DFT results

polar orthorhombic (Pca21) ZrO2 with Yb on 18.8% of the cation sites and compensating vacancies on 4.69% of the O sites, stress-free, one quasi-random Zr26Yb6O61 cell, single domain, axis 1 the long one and 3 along the polarization as counted from fluorite
functional: r2SCAN+rVV10
remark: not checked against measurements; the polar phase is strongly distorted
d31: 2.6 pm/V
d32: -2.8 pm/V
d15: 3.3 pm/V
d24: 8.2 pm/V

Ge-doped, O-deficient polar orthorhombic Pca2_1 Hf₀.₅Zr₀.₅O₂ with Ge on 6.25% of cation sites and uncompensated vacancies on 3.12% of O sites, zero stress, single Hf₁₅Zr₁₅Ge₂O₆₂ SQS, single domain, axis 1 ∥ long axis, axis 3 ∥ P (fluorite reference)
functional: HSE06
remark: not checked against measurements
d31: -4.9 pm/V
d32: -2.4 pm/V
d15: -5.5 pm/V
d24: 5.9 pm/V

Tm-doped polar orthorhombic ZrO₂ (Pca2₁) with Tm on 18.8% of cation sites and charge-compensating vacancies on 4.69% of O sites, zero stress, single Zr₂₆Tm₆O₆₁ SQS, single domain, axis 1 ∥ long axis, axis 3 ∥ P (fluorite reference)
functional: PBEsol
remark: not checked against measurements; the polar phase is strongly distorted
d31: 4.1 pm/V
d32: -3.5 pm/V
d15: 4.0 pm/V
d24: 9.8 pm/V

Dy-doped polar orthorhombic Hf₀.₅Zr₀.₅O₂ (Pca2₁) with Dy on 12.5% of cation sites and charge-compensating vacancies on 3.12% of O sites, zero stress, single Hf₁₄Zr₁₄Dy₄O₆₂ SQS, single domain, axis 1 ∥ long axis, axis 3 ∥ P (fluorite reference)
functional: PBEsol
remark: not checked against measurements
d31: 3.0 pm/V
d32: -3.5 pm/V
d15: 4.6 pm/V
d24: 11.4 pm/V